A sheet of Sn3Se4 was studied in HSE06 hybrid DFT, where its work function φ equals 5.29 eV. A (101)-oriented surface of tetragonal ZrAu (space group P4/nmm, No. 129) (12.2 Å film) was studied in HSE06 hybrid DFT, where its work function φ equals 4.48 eV. Within TM, a (100)-oriented surface of tetragonal Hf2RuSi2 (space group P4/mbm, No. 127) (15.6 Å film) is found to have a work function φ of 4.16 eV. A (001)-oriented surface of orthorhombic Cu2InSn (space group Pmmn, No. 59) (21.3 Å film) was studied in GGA-PBEsol, where its work function φ equals 4.00 eV. A (100)-oriented surface of tetragonal Ta2WTiC4 (space group I-4m2, No. 119) (11.0 Å film) was studied in HSE06 hybrid DFT, where its work function φ equals 3.64 eV. A film with its surfaces parallel to the (001) planes of YMnGe (about 14 Å thick (on the ordered crystal's own axes)) was studied in r2SCAN meta-GGA (remark: doubtful), where its work function φ equals 2.73 eV. A (110)-oriented surface of tetragonal Zr4CoPd (space group P4/mcc, No. 124) (9.1 Å film) was studied in r2SCAN meta-GGA, where its work function φ equals 3.27 eV. A (11-20)-oriented surface of rhombohedral Sc4IrCoNi2 (space group R-3m, No. 166) (11.1 Å film) was studied in BLYP, where its work function φ equals 2.97 eV. Within GAM, a (11-20)-oriented surface of hexagonal Ti4AlC2S (space group P-6m2, No. 187) (7.8 Å film) is found to have a work function φ of 3.41 eV. Within DFT-LDA, a (010)-oriented surface of orthorhombic La2AlSi (space group Amm2, No. 38) (4.5 Å film) is found to have a work function φ of 2.90 eV. The (100) surface of HfPd5Cu2 (space group I4/mmm) (10.0 Å film) was studied in GGA-PBEsol, where its work function φ equals 4.65 eV. A (001)-oriented surface of orthorhombic CaLa5Au6 (space group Immm, No. 71) (15.7 Å film) was studied in GGA-PBEsol, where its work function φ equals 2.79 eV. Within r2SCAN+SOC, a (110)-oriented surface of cubic HfZrMoIr (space group F-43m, No. 216) (11.5 Å film) is found to have a work function φ of 4.24 eV. Within GGA-PBEsol, a (100)-oriented surface of tetragonal HfTiNb2Ge2 (space group I4mm, No. 107) (5.7 Å film) is found to have a work function φ of 4.11 eV. A (110)-oriented surface of tetragonal HfPd2Cu (space group P4/mmm, No. 123) (9.4 Å film) was studied in HSE06 hybrid DFT, where its work function φ equals 4.29 eV. The (100) surface of SrMg2Zn2 (space group I4/mmm) (11.0 Å film) was studied in optB88-vdW, where its work function φ equals 3.44 eV. A (110)-oriented surface of tetragonal Zr2TiAu (space group P4/mmm, No. 123) (6.6 Å film) was studied in r2SCAN+SOC, where its work function φ equals 3.84 eV. A (10-10)-oriented surface of hexagonal Hf3Ti3GeSi2 (space group P-62m, No. 189) (6.0 Å film) was studied in GGA-PBEsol, where its work function φ equals 4.00 eV. A (11-20)-oriented surface of hexagonal Y2PTe (space group P63/mmc, No. 194) (8.1 Å film) was studied in HSE06 hybrid DFT, where its work function φ equals 3.35 eV. A (110)-oriented surface of tetragonal Nb8W (space group I4/mmm, No. 139) (13.8 Å film) was studied in GAM, where its work function φ equals 4.38 eV. A (110)-oriented surface of tetragonal In2SbTe (space group P4/mmm, No. 123) (9.1 Å film) was studied in GGA-PBEsol (remark: doubtful), where its work function φ equals 4.33 eV. A (010)-oriented surface of monoclinic CaYO4 (space group Cm, No. 8) (3.7 Å film) was studied in DFT-LDA, where its work function φ equals 4.88 eV. Within HISS, a film with its surfaces parallel to the (010) planes of MnFe3Co (about 8 Å thick (on the ordered crystal's own axes), with Ni for the outermost Mn) (remark: doubtful) is found to have a work function φ of 4.72 eV. A film with its surfaces parallel to the (010) planes of AgAuCuSn (about 9 Å thick (on the ordered crystal's own axes), with In for the outermost Ag) was studied in HSE06 hybrid DFT, where its work function φ equals 4.19 eV. A film with its surfaces parallel to the (110) planes of TiRu2Si (about 15 Å thick) was studied in GGA-PBEsol, where its work function φ equals 4.44 eV. Within GGA-PBEsol, a (001)-oriented surface of monoclinic TaNbN (space group P21/m, No. 11) (10.8 Å film) is found to have a work function φ of 3.74 eV. A (001)-oriented surface of monoclinic SrCu2In5 (space group C2/m, No. 12) (4.0 Å film) was studied in GGA-PBEsol, where its work function φ equals 4.13 eV. Within r2SCAN+rVV10, the (110) surface of Rh4NiIn5 (space group P4/mmm) (8.8 Å film) is found to have a work function φ of 4.64 eV. Within HSE06 hybrid DFT, the (110) surface of Ti5Ru4Ga (space group P4/mmm) (8.7 Å film) is found to have a work function φ of 4.72 eV. The (10-11) surface of Ti7Ni6 (space group R-3m) (8.2 Å film) was studied in GGA-PBEsol, where its work function φ equals 4.02 eV. A (0001)-oriented surface of hexagonal RuRh3 (space group P63/mmc, No. 194) (8.6 Å film) was studied in HSE06 hybrid DFT, where its work function φ equals 5.22 eV. A (0001)-oriented surface of rhombohedral Ni3AuSb8 (space group R-3, No. 148) (3.6 Å film) was studied in HSE06 hybrid DFT, where its work function φ equals 4.28 eV.